Calculated properties

We ran rev-vdW-DF2//r2SCAN+rVV10 on tetrakis(tert-butoxo)hafnium adsorbed on a full inhibitor layer of ethanol (bound by EtOH + OH* → C2H5O* + H2O; 5.9 per nm²), less one molecule per cell, on amorphous HfO₂ with 6.7×10¹⁴ OH/cm² (1.19 nm² surface unit cell) (remark: not checked against measurements; crowded by its periodic images; one patch of a glass that a learned potential made) and found that its E_ads of the molecule (negative = bound) is -0.95 eV.